1. MnSc2Se2S2 (Cm, monoclinic): DFT-HSE06 birefringence at 248 nm on HSE06's bands 0.312, refractive index at 248 nm on HSE06's bands 2.71